At the r2SCAN level, the Ta-W-Nb compound TaW$_5$Nb$_2$ [I4/mmm] shows a density ρ of 16.13 g/cm³, a nearest-neighbor distance averaged over all atoms of 2.780 angstrom, an a-axis lattice constant of 6.421 angstrom, a c-axis length of 6.420 angstrom and an average distance from the Nb site to its 8 nearest neighbors of 2.780 angstrom. At the HSE06 level, Sn$_3$GeSi$_{10}$ [R3m] shows an electron band mass of 0.30 m0. According to PBEsol, ZnHg4SSeTe3 [Cm] has an average volume per atom of 29.8 A^3/atom. According to HSE06, the barium strontium calcium selenide BaSr$_2$CaSe$_4$ [P2/m] (uniaxial strain ε = -3% along [100]) has a maximum distance from Sr to its first-shell neighbors of 3.194 angstrom and a mean lateral strain ε$_{lat}$ of 0.833 %. According to PBEsol, TaHfMo4 [P-3m1] (on the lattice of TaNbMo4) has a ρλ along the c-axis of 7.372 10⁻¹⁶ Ω m². According to HSE06, ScIn3S6 [R3] has a calculated E$_g$ (direct) of 2.457 eV. At the PET-OMAD-S+D3(BJ) (machine-learned potential) level, the gallium aluminum antimonide GaAl$_4$Sb$_5$ [I$\bar{4}$m2] shows an average volume per atom of 28.1 A^3/atom. According to SevenNet-0 (machine-learned potential), the magnesium cobalt arsenide Mg$_2$Co$_3$As [R$\bar{3}$m] has an average volume per atom of 13.7 A^3/atom. At the r2SCAN level, the Cu-Rh-Al compound CuRh$_2$Al$_4$ [Cmmm] shows an enthalpy of formation of -0.75 eV per atom. According to HSE06, the zirconium silver germanide Zr$_2$Ag$_3$Ge [Pmm2] (remark: without LO-TO splitting) has a highest phonon wavenumber at q = 0 (without LO–TO splitting) of 211 1/cm. According to LDA, TeAsBr [P3m1] has a hole effective mass m$_h$* harmonically averaged over directions of 0.536 m0, a Hill-averaged shear modulus G$_H$ of 20.72 GPa, a VRH-averaged elastic modulus E of 51.75 GPa, a C$_{11}$ of 83.11 GPa and a C$_{12}$ of 21.37 GPa. According to LDA, ScAl$_3$GeO$_8$ [Cm] (remark: doubtful) has a hole effective mass m$_h$* harmonically averaged over directions of 5.819 m0. At the PBEsol level, the La-Hf-Au-Ga compound LaHfAu$_2$Ga$_2$ [P$\bar{6}$m2] shows a calculated band gap E$_g$ of 0.00 eV. According to LDA, the potassium tin arsenide KSnAs [P3m1] has a compression modulus of 31 GPa. At the vdW-DF3-opt2 level, the zinc aluminum sulfide ZnAl$_2$S$_4$ [R$\bar{3}$m] (remark: without LO-TO splitting) shows a highest phonon wavenumber at q = 0 (without LO–TO splitting) of 569 1/cm. At the PET-MAD-S 1.6 (machine-learned potential) level, the cadmium zinc telluride CdZn$_3$Te$_4$ [P$\bar{4}$m2] shows a min. optical phonon freq. at Γ (imag. as negative) of 39.33 1/cm. At the rVV10 level, the yttrium indium bromide YInBr$_6$ [C2] shows an enthalpy of formation of -1.63 eV per atom. According to PBEsol, the Y-Ni-Cu compound YNi$_3$Cu$_2$ [P6/mmm] has a compression modulus of 155 GPa. According to HSE06, the molybdenum vanadium carbide Mo$_4$V$_2$C$_3$ [P31m] has a min. optical phonon freq. at Γ (imag. as negative) of 188.8 1/cm. At the HSE06 level, the potassium lithium yttrium iodide K$_2$LiYI$_6$ [Fm$\bar{3}$m] shows a min. optical phonon freq. at Γ (imag. as negative) of -34.70 1/cm. According to PET-OMAD-S (machine-learned potential), the Ta-Nb compound Ta$_4$Nb$_3$ [P6/mmm] has an average volume per atom of 18.0 A^3/atom. According to optB86b-vdW, WReS3Te [P3m1] (+1.12% shear strain between [0001] and [1-100]) has a DOS within ~0.2 eV of E$_F$ of 0.360 states/eV per atom, a ΔE vs. the undeformed cell of 0.105 meV atom⁻¹ and a shear stress component of 0.151 GPa. According to r2SCAN, Sn$_2$SiGe$_5$ [Cm] ((001)-plane biaxial strain: +3%, cell clamped out of plane) (remark: without LO-TO splitting) has a highest phonon wavenumber at q = 0 (without LO–TO splitting) of 351 1/cm. At the PET-MAD-S 1.6 (machine-learned potential) level, the Li-Ba-Bi compound LiBaBi [P6$_3$/mmc] shows an enthalpy of formation of -1.04 eV per atom. At the HSE06 level, SrPd2P4 [I4/mmm] shows a C$_{33}$ of 163.6 GPa, a C$_{44}$ of 31.45 GPa, a Poisson's ratio ν$_H$ in the Hill approximation of 0.317, a polycrystalline longitudinal elastic wave velocity v$_l$ of 5.434 km s⁻¹, a transverse sound velocity v$_t$ of the polycrystalline aggregate of 2.813 km s⁻¹ and a Debye characteristic temperature from elastic data of 349.5 K. According to HISS, In$_5$N$_3$As$_2$ [R3m] has a calculated band gap E$_g$ of 0.00 eV. According to HSEsol, Ti$_2$FeIr$_2$PtAl$_2$ [P$\bar{4}$m2] (remark: without LO-TO splitting) has a highest phonon wavenumber at q = 0 (without LO–TO splitting) of 392 1/cm. According to SevenNet-0 (machine-learned potential), the W-Ta-Al compound WTaAl$_2$ [Cmmm] (remark: doubtful: it relaxed to a cell whose proportions differ from the given one's by over 8%) has a min. optical phonon freq. at Γ (imag. as negative) of 44.98 1/cm. At the r2SCAN level, the Ta-Cr-Ir compound Ta$_2$CrIr [P4/mmm] ((001) biaxial strain, ε = -3.6%) shows a min. optical phonon freq. at Γ (imag. as negative) of 109.1 1/cm. At the vdW-DF2 level, LaYSc2Au4In4 [C2/m] shows an enthalpy of formation of -0.56 eV per atom. At the PBEsol level, the zinc nickel arsenide Zn$_2$Ni$_3$As [R$\bar{3}$m] shows a compression modulus of 161 GPa. At the HISS level, GeO2 [I-42d] shows a calculated band gap E$_g$ of 6.86 eV. As measured, GeO2 (amorphous) has an optical gap of 5.6 eV (absorption edge, fused glass).